Calculated properties

| Formula | Symmetry | Case | Theory | Remark | Result |
|---|---|---|---|---|---|
| Li7VN4 | P42/nmc | neutral N-on-Li antisite (next to 4 Li, 4 N and 2 V), 48-atom cell | M08-SO | - | calculated gap between the highest occupied and lowest unoccupied levels 4.855 eV |
| 3R beta-CuCNS | - | Te-on-Cu substitution (TeCu), 1 in 8 | PBEsol0 | - | calculated gap between the highest occupied and lowest unoccupied levels 1.800 eV; total magnetization of the cell 1 Bohr magnetons |
| NaHgPbSb | F$\bar{4}$3m | Bi-on-Sb substitution (BiSb), 1 in 8 | DFT (PBEsol) | - | calculated gap between the highest occupied and lowest unoccupied levels 0.000 eV |
| LiCaSb | Pnma | Ni-on-Li substitution (NiLi), 1 in 8 | HSE12s | - | calculated gap between the highest occupied and lowest unoccupied levels 0.838 eV; largest local spin magnetic moment μ$_{spin}$ 0.978 Bohr magnetons |
| Sc$_{6}$GaN$_{7}$ | I4/mmm | C-on-N substitution (CN) (site 1 of 4), 7.14% C | hybrid DFT (HSE06) | doubtful: the cell isn't fully relaxed | calculated gap between the highest occupied and lowest unoccupied levels 0.000 eV |
| Sn3O4 | P21/c | Ga substituting for Sn (3-fold site), 1 in 12 | DFT (LDA) | - | calculated gap between the highest occupied and lowest unoccupied levels 0.000 eV |
| Si | Ia-3 | - | r2SCAN+rVV10+SOC | - | calculated gap between the highest occupied and lowest unoccupied levels 0.000 eV |
| Sn3GeS3Se5 | Pm | Te substituting for Se (site 1 of 5), 1 in 10 | PBEsol+D3(BJ) | - | calculated gap between the highest occupied and lowest unoccupied levels 0.000 eV |
| Mg$_{5}$CuO$_{6}$ | C2/m | Au-on-Cu substitution (AuCu), 1 in 4 | hybrid DFT (HSE06) | - | calculated gap between the highest occupied and lowest unoccupied levels 2.329 eV; largest local spin magnetic moment μ$_{spin}$ 0.754 Bohr magnetons |
| In2AlPSb2 | P3m1 | - | DFT (PBEsol) | - | calculated gap between the highest occupied and lowest unoccupied levels 0.000 eV |
| CuIn3As2Te2 | P-4m2 | Mn substituting for Cu, 1 in 4 | r2SCAN+rVV10 | doubtful: the moment doesn't fit the electron count, so bands are partly filled on this k-mesh | calculated gap between the highest occupied and lowest unoccupied levels 0.000 eV |
| AgCu$_{2}$PSe$_{4}$ | I$\bar{4}$2m | - | DFT (LDA) | - | calculated gap between the highest occupied and lowest unoccupied levels 0.170 eV |